Calculated properties

Calculations on the (0001) face of rhombohedral Fe6Ga in R-3m, no. 166 (thickness t = 11.4 Å) with HSE06 (remark: doubtful: the cells may be in different spin or electronic states, so their differences needn't come from the stated change) yield a work function of 3.62 eV. With r2SCAN, we obtain for rhombohedral Sc4HfN4 in R-3m, no. 166 a density of states within about 0.2 eV of the Fermi level of 0.358 states/eV per atom, a shear modulus (Hill average) of 99.95 GPa, a Young's modulus (Hill average) of 249.3 GPa, an elastic constant C11 of 378.8 GPa, an elastic constant C12 of 86.81 GPa and an elastic constant C13 of 64.45 GPa. Calculations on chlorine incorporated on the selenium sublattice (Cl_Se) (next to 1 Cr, 3 Na and 2 Sc) in monoclinic Na2ScCrSe4 in P2/m, no. 10 (1 out of 16) with PBEsol+DMFT yield a largest lasting moment of a d shell in the paramagnet of 4.096 μB and a largest instantaneous moment of a d shell of 4.188 μB. With HSE06, we obtain for tetragonal La2Ir4AlSn3 in P-4m2, no. 115 a density of states within about 0.4 eV of the Fermi level of 0.500 states/eV per atom. With LDA, we obtain for a free-standing 2D crystal of hexagonal aluminium monoselenide (AlSe) in P6_3mc, no. 186 (4 ML) an ionization potential of 5.52 eV. Calculations on antimony incorporated on the selenium sublattice (Sb_Se) (next to 2 Ti and 1 Zr) in monoclinic ZrTiSe4 in P2/m, no. 10 (1 out of 16) with LDA yield a density of states within about 0.4 eV of the Fermi level of 0.344 states/eV per atom. Calculations on the (11-20) surface of SrAu2AgZn2 in P-3m1 (6.7 Å film) with LDA (remark: doubtful: it includes the strain energy of another functional's geometry) yield a surface energy of 1.33 J/m². With SCAN+rVV10, we obtain for the (100) surface of RbAg2Cl3 in Immm (8.5 Å film) an electron affinity of 3.40 eV. Calculations on triclinic KSeO4F in P-1, no. 2 with SevenNet-l3i5 (machine-learned potential) yield an elastic Debye temperature of 200.4 K. Calculations on a neutral I-on-Ge antisite in RbGeBr2I in P21/m (30-atom cell) with HSE06 yield a mean outward shift of the defect site's first shell of neighbours of 0.188 Å and a largest shift of a host atom of 2.054 Å. Calculations on the (1 1 0) face of tetragonal GaAl4N5 in I4/m, no. 87 (thickness t = 9.1 Å) with LDA (remark: doubtful: it includes the strain energy of another functional's geometry) yield a surface energy of 2.37 J/m². With r2SCAN, we obtain for ZrHfPd2 in Cmmm an elastic Debye temperature of 200.3 K. Calculations on rhombohedral RhAl3S6 in R-3, no. 148 with PBEsol yield an energy of formation of -0.93 eV per atom. With r2SCAN+rVV10, we obtain for the (1 0 0) face of monoclinic RuNi4Al5 in C2/m, no. 12 (thickness t = 17.8 Å) a density of states within about 0.2 eV of the Fermi level of 0.414 states/eV per atom. Calculations on a neutral missing scandium atom (v_Sc) (16-fold site) in monoclinic Sc3Cu2Al7 in C2/m, no. 12 (36-atom host supercell) with r2SCAN yield a density of states within about 0.4 eV of the Fermi level of 0.388 states/eV per atom. Calculations on orthorhombic VW5Mo6 in Immm, no. 71 with MS0 yield a density of states within about 0.4 eV of the Fermi level of 0.475 states/eV per atom.